DFT results

We ran r2SCAN+U shifted to the HSE06 gap on BiFePaO6 in Cmm2 and found that its refractive index at long wavelengths is 2.33, its electronic permittivity is 5.42, its refractive index at 589 nm is 2.48, its birefringence at long wavelengths is 0.170, its birefringence at 589 nm is 0.142 and its onset of direct absorption at 1 per μm is 1.72 eV. We ran r2SCAN+U+rVV10 shifted to the HSE06 gap on Cs3VCl6 in P2_1/c and found that its refractive index at long wavelengths is 1.66, its electronic permittivity is 2.77, its refractive index at 589 nm is 1.69, its birefringence at long wavelengths is 0.006, its birefringence at 589 nm is 0.008 and its Abbe number is 34.